Simulation summary

| compound | symmetry | system | theory | remark | result |
|---|---|---|---|---|---|
| CdGa2SnO6 | P-6m2 | at 9 GPa | DFT (LDA) | - | DOS near E_F (about ±0.2 eV) 0.100 states/eV per atom |
| Sn2VO4 | P42/mbc | - | PBE+U | - | volume per atom 15.7 Å3/atom |
| MgScGaO4 | Imma, #74 | - | DFT-PBEsol | - | static relative permittivity 12.8 |
| Al3P2As | Imm2 | -0.75% uniaxial strain along [001] | DFT-PBEsol | - | static relative permittivity 10.9 |
| La3Si2N3O4 | Immm, #71 | biaxially strained by +2.25% in the (001) plane, cell otherwise fixed | vdW-DF-cx | - | direction-averaged hole mass m_h (harmonic mean) 1.920 mₑ; strain-induced change in total energy 16.85 meV/atom; average in-plane stress (tensile positive) 9.525 GPa |
| Ti2NF2Cl | Pmmm | - | AM05 | doubtful: it includes the strain energy of another functional's geometry | formation enthalpy -2.28 eV atom⁻¹ |
| LuMn4Si2 | P4_2/mnm, #136 | - | DFT-PBE | - | unit-cell parameter a 6.875 angstrom; unit-cell edge length c 3.906 angstrom |
| gamma-gallium selenide | - | (0001) biaxial strain, ε = +1.5% | PBE+D3(BJ) | - | strain perpendicular to the (0001) plane -1.010 % |